DFT results

We ran ωB97M-V/SMD//B3LYP-D4 with no outer waters on [TiO(C₄H₆O₅)(H₂O)₄]²⁺ in aqueous solution (distorted octahedral, singlet, ligand bound by 1 carboxyl O, protonated at alcohol O and carboxyl O ×2; ligand, in any protonation state: L-malate) and found that its Ti–O(carboxyl) Wiberg bond index is 0.14, its WBI for the terminal Ti–oxo bond is 2.12, its minimum Ti–water Wiberg bond order is 0.38 and its maximum Ti–OH₂ Wiberg bond index is 0.43.